bare TiN(100), diethylzinc adsorbed on a full inhibitor layer of aniline (bound by aniline → C6H6N* + ½ H2; 4.5 per nm²), 1.78 nm² cell / optB88-vdW//r²SCAN+rVV10 (remark: not checked against measurements) / molecular adsorption energy (negative if bound): -0.56 eV
a-SiO2 (4.1 OH/nm²), MoO2Cl2 adsorbed on a full inhibitor layer of phenylphosphonic acid (bound by PhPO3H2 + OH* → PC6H6O3* + H2O; 3.4 per nm²), less one molecule per cell,, 1.45 nm² supercell / rev-vdW-DF2//r²SCAN+rVV10 (remark: not checked against measurements; one patch of a glass that a learned potential made; the slab has a lower form) / molecular adsorption energy (negative if bound): -1.17 eV
NH2- and H-passivated Si(100)-(2×1) with one of each on every dimer and the NH2 groups lined up on a single side of the row, reaction N-H* + HfCp(NMe2)3 → N-Hf(C5H5)(NMe2)2* + HNMe2 (HfCp(NMe2)3 = (cyclopentadienyl)tris(dimethylamido)hafnium), 10 Pa gas pressure, 1.18 nm² cell / transition-state theory on optB88-vdW//r²SCAN+rVV10 (remark: r2SCAN+rVV10 missed its lab check on sticking probabilities) / log10 of the net rate per site in s⁻¹, ignoring competing reactions (150 °C): -1.0 / log10 of the net rate per site in s⁻¹, ignoring competing reactions (250 °C): -1.7 / log10 of the net rate per site in s⁻¹, ignoring competing reactions (350 °C): -2.3 / log10 of the net rate per site in s⁻¹, ignoring competing reactions (450 °C): -2.6
bare TiC(100), reaction Ru(tmm)(CO)3 → Ru(tmm)(CO)2* + CO* (Ru(tmm)(CO)3 = tricarbonyl(trimethylenemethane)ruthenium) at a full inhibitor layer of butanethiol (bound by BuSH → C4H9S* + H*; 2.5 per nm²), 1.21 nm² cell / r²SCAN+rVV10 (remark: not checked against measurements; an unconfirmed saddle) / transition-state energy (relative to the separated reactants): 0.13 eV / activation barrier (from the adsorbed state): 0.76 eV / shift of the transition-state energy by the inhibitor (inhibited less uninhibited surface, each at its best site): 0.81 eV
hexagonal La2O3(0001) surface with a hydroxyl density of 10.0 OH/nm², HfCl4 adsorbed on a full inhibitor layer of aniline (bound by aniline + OH* → C6H6N* + H2O; 3.3 per nm²), less one molecule per cell,, 10 Pa gas pressure, 1.20 nm² cell / transition-state theory on optB88-vdW//r²SCAN+rVV10 (remark: not checked against measurements; the slab has a lower form; the surface has many forms, and lower ones may exist; with estimated vibrations) / log10 of the equilibrium fractional coverage by the intact molecule, ignoring reactions (250 °C): 0.0
native cobalt oxide, modelled as wurtzite CoO(0001) with 5.7 bridging OH/nm², reaction Ru(tmm)(CO)3 → Ru(tmm)(CO)2* + CO (Ru(tmm)(CO)3 = tricarbonyl(trimethylenemethane)ruthenium) at a full inhibitor layer of 3-hexyne (bound by hexyne + H* → C6H11*; 2.8 per nm²), less one molecule per cell,, 1.40 nm² supercell / optB88-vdW//r²SCAN+rVV10 (remark: not checked against measurements; an unconfirmed saddle; this method nearly closes the oxide's gap) / transition-state energy (relative to the separated reactants): 0.70 eV / activation barrier (from the adsorbed state): 1.50 eV / shift of the transition-state energy by the inhibitor (inhibited less uninhibited surface, each at its best site): 0.07 eV
clean NiAl (110) facet, tetrakis(dimethylamido)hafnium adsorbed on a full inhibitor layer of butanethiol (bound by BuSH → C4H9S* + ½ H2; 6.5 per nm²), 10 Pa gas pressure, 0.92 nm² cell / transition-state theory on optB88-vdW//r²SCAN+rVV10 (remark: not checked against measurements; crowded by its periodic images; with estimated vibrations) / log10 of the equilibrium fractional coverage by the intact molecule, ignoring reactions (250 °C): -7.7
amorphous HfO2 with 6.7 OH per nm², reaction O-H* + HfCl4 → O-HfCl3* + HCl at a full inhibitor layer of 1,2-ethanedithiol (bound by ethanedithiol + OH* → C2H5S2* + H2O; 3.3 per nm²), less one molecule per cell,, 1.19 nm² cell, gas at 10 Pa / transition-state theory on rev-vdW-DF2//r²SCAN+rVV10 (remark: not checked against measurements; an unconfirmed saddle; one patch of a glass that a learned potential made; with estimated vibrations) / log10 of the net rate per site in s⁻¹, ignoring competing reactions (150 °C): 2.2 / log10 of the net rate per site in s⁻¹, ignoring competing reactions (250 °C): 1.7 / log10 of the net rate per site in s⁻¹, ignoring competing reactions (350 °C): 1.3
disordered RuO2 layer on Ru(0001), with 3.8 OH per nm² (a model of ruthenium's native oxide), reaction [C4H11O3P]* + Ru(tmm)(CO)3 → [C4H11O3P]Ru(tmm)(CO)2* + CO (Ru(tmm)(CO)3 = tricarbonyl(trimethylenemethane)ruthenium) at a full inhibitor layer of butylphosphonic acid (bound by BuPO3H2 + OH* → PC4H10O3* + H2O; 3.8 per nm²), 1.57 nm² cell / r²SCAN+rVV10 (remark: not checked against measurements; one patch of a glass that a learned potential made) / transition-state energy (relative to the separated reactants): 0.99 eV / activation barrier (from the adsorbed state): 1.71 eV / reaction energy (from the separated reactants to the adsorbed products): 0.38 eV / reaction energy (from the separated reactants to the separated products): 0.77 eV
clean W(110), reaction Hf(NMe2)4 → Hf(NMe2)3* + NMe2* (Hf(NMe2)4 = tetrakis(dimethylamido)hafnium) at a full inhibitor layer of 1-octanethiol (bound by OctSH → C8H17S* + ½ H2; 6.1 per nm²), 10 Pa gas pressure, 1.48 nm² cell / transition-state theory on rev-vdW-DF2//r²SCAN+rVV10 (remark: not checked against measurements; from a constrained structure, not a true saddle; the inhibitors move aside, over an unknown barrier; with estimated vibrations) / log10 of the rate constant of the reaction from the adsorbed state in s⁻¹ (250 °C): -139.4
clean Pt(111), reaction C2H3O2* → C2H2O + HO* at a full inhibitor layer of acetic acid (bound by AcOH → C2H3O2* + ½ H2; 7.2 per nm²), 1.67 nm² supercell / optB88-vdW//r²SCAN+rVV10 (remark: r2SCAN+rVV10 missed its lab check on layers' densities and losses; other bonds change too; the products may lie far above their lowest places) / reaction energy (to the adsorbed products): 1.78 eV
clean Co(0001), reaction Mo(NtBu)2(NMe2)2 → Mo(NtBu)(NMe2)2* + NtBu* (Mo(NtBu)2(NMe2)2 = bis(tert-butylimido)bis(dimethylamido)molybdenum), 1.47 nm² supercell / r²SCAN+rVV10 (remark: this method missed its lab check on barriers; a higher saddle may lie on the way) / activation barrier (from the adsorbed state): 0.18 eV / transition-state energy (relative to the separated reactants): -2.66 eV
clean Ru(0001), reaction [C5H6O2]H* + Ru(acac)2(CO)2 → [C5H6O2]Ru(acac)(CO)2* + Hacac (Ru(acac)2(CO)2 = bis(acetylacetonato)dicarbonylruthenium) at a full inhibitor layer of acetylacetone (enol) (bound by Hacac → C5H7O2* + ½ H2; 2.5 per nm²), 10 Pa gas pressure, 1.57 nm² cell / transition-state theory on optB88-vdW//r²SCAN+rVV10 (remark: not checked against measurements; an unconfirmed saddle; the separated products may be too high; with estimated vibrations) / log10 of the net rate per site in s⁻¹, ignoring competing reactions (150 °C): -15.3 / log10 of the net rate per site in s⁻¹, ignoring competing reactions (250 °C): -13.0 / log10 of the net rate per site in s⁻¹, ignoring competing reactions (350 °C): -11.5
model native oxide of W: a-WO3, 4.1 OH nm⁻², HfCl4 adsorbed on a full inhibitor layer of butylphosphonic acid (bound by BuPO3H2 + OH* → PC4H10O3* + H2O; 1.4 per nm²), 1.46 nm² supercell / transition-state theory on HSE06-D3(BJ)//r²SCAN+rVV10 (remark: not checked against measurements; one patch of a glass that a learned potential made; the adsorbed precursor has a lower state, perhaps behind a barrier; with estimated vibrations) / Arrhenius activation energy of molecular desorption (250 °C): 1.22 eV / log10 of the rate constant of molecular desorption in s⁻¹ (150 °C): 2.8 / log10 of the rate constant of molecular desorption in s⁻¹ (250 °C): 5.6 / log10 of the rate constant of molecular desorption in s⁻¹ (350 °C): 7.5
clean Mo(110), reaction C5H13O2Si* + H2 → C5H14O2Si + H* at a full inhibitor layer of trimethoxy(propyl)silane (bound by Si(nPr)(OMe)3 → SiC5H13O2* + CH2O* + ½ H2; 2.0 per nm²), 1.54 nm² supercell / RPBE//r²SCAN+rVV10 (remark: r2SCAN+rVV10 missed its lab check on layers' densities and losses; a lower path may exist; an unconfirmed saddle; the saddle may be that of another motion) / activation barrier (from the adsorbed state): 1.13 eV / transition-state energy (relative to the separated reactants): 1.16 eV
β-Si3N4(0001) with 6.0 Cl and 6.0 NH per nm², reaction Cl* + Hf(NEtMe)4 → NEtMe* + HfCl(NEtMe)3 (Hf(NEtMe)4 = tetrakis(ethylmethylamido)hafnium), 1.50 nm² cell, gas at 10 Pa / transition-state theory on optB88-vdW//r²SCAN+rVV10 (remark: r2SCAN+rVV10 missed its lab check on sticking probabilities) / Arrhenius activation energy of the reaction from the adsorbed state (250 °C): 2.44 eV / log10 of the rate constant of the reaction from the adsorbed state in s⁻¹ (250 °C): -15.2 / log10 of the reverse rate constant in s⁻¹ (250 °C): -20.8 / log10 of the reaction probability per collision (250 °C): -26.2